Compound & Space group & Functional & Compound formation energy per tin atom in the random phase approximation [eV] \\
\hline
Sn1 Y1 & Cmcm & derived from the RPA on formation and cohesion (on r2SCAN's orbitals) & -1.80 \\